Computed values

L10 AlTi by DFT (PBEsol) -> density 3.94 g/cm³, energy above competing phases -23 meV/atom, states at Fermi level 0.90 per eV per atom [observed: AlTi (L1_0, P4/mmm): density 3.89 g/cm³]
CaNi2Si (space group P63/mmc) by r2SCAN meta-GGA -> density 4.61 g/cm³, energy above competing phases -29 meV/atom, cohesive energy 4.55 eV/atom, states at Fermi level 0.54 per eV per atom
Fe₃₈O₃₉ (space group P1̄, triclinic) by r²SCAN+U -> density 5.77 g/cm³, energy above competing phases 26 meV/atom
ordered Hf₀.₅Zr₂.₅Si₂ (space group P4/m, tetragonal) by r2SCAN meta-GGA -> density 6.67 g/cm³, energy above competing phases 0 meV/atom, cohesive energy 6.27 eV/atom, states at Fermi level 0.72 per eV per atom
HfMoNb₂ (space group Immm, orthorhombic) by r2SCAN meta-GGA -> density 10.48 g/cm³, energy above competing phases 20 meV/atom, cohesive energy 6.27 eV/atom, states at Fermi level 1.02 per eV per atom
LiMg2GaSe4 (space group Pmn21) by r²SCAN+rVV10 -> density 3.72 g/cm³, energy above competing phases 17 meV/atom, cohesive energy 3.63 eV/atom
YGa6 (space group P4/nbm) by r2SCAN meta-GGA -> density 6.38 g/cm³, energy above competing phases -7 meV/atom, cohesive energy 3.37 eV/atom, states at Fermi level 0.14 per eV per atom
La3AlC (space group Pm-3m) by r²SCAN+rVV10 -> density 5.39 g/cm³, energy above competing phases 40 meV/atom, cohesive energy 5.11 eV/atom, states at Fermi level 0.62 per eV per atom